We ran hybrid DFT (HSE06) on the (100) surface of Cs2RbNbOF5 (I4mm) (6.6 Å film) (remark: doubtful: the average over energy may be far from the value at the Fermi level itself, and can even change the other way) and found that its density of states N(E) averaged over approximately EF ± 0.2 eV is 0.722 states/eV per atom.
When BaMg2Au (R3m) is calculated with HISS, the density of states N(E) averaged over approximately EF ± 0.2 eV is 0.518 states/eV per atom and the average Fermi velocity is 6.139 10⁵ m/s.
We ran hybrid DFT (HSE06) on FeCuO (P4/nmm) (remark: not the ground state) and found that its density of states N(E) averaged over approximately EF ± 0.2 eV is 0.252 states/eV per atom, its degree of spin polarisation around EF is -42.01 % and its largest local magnetic moment (spin contribution) is 3.709 μB.
We ran DFT (LDA) on the (010) MnFe₃Co₂ surface (Cmmm) (d_slab = 6.0 Å) and found that its density of states N(E) averaged over approximately EF ± 0.2 eV is 1.248 states/eV per atom, its degree of spin polarisation around EF is 7.83 % and its largest local magnetic moment (spin contribution) is 2.613 μB.